First-principles data

RuAl (#221), suspended (110)-oriented film, 1.05 nm in thickness,, slab of 5 atomic layers, ordered F adlayer (7.9 atoms/nm²) on the top surface by r2SCAN (remark: this method missed its lab check on elements' work functions; magnetic here, unlike the bulk, perhaps spuriously) → (Φ_top + Φ_bottom)/2 4.92 eV
Ir (Fm-3m), free-standing 0.67 nm thick (111) film, 3 atomic layers, with 7.8 Cl atoms/nm² adsorbed in an ordered layer on the top face by RPBE on rescaled r2SCAN geometries (remark: this method missed its lab check on elements' work functions) → (Φ_top + Φ_bottom)/2 5.38 eV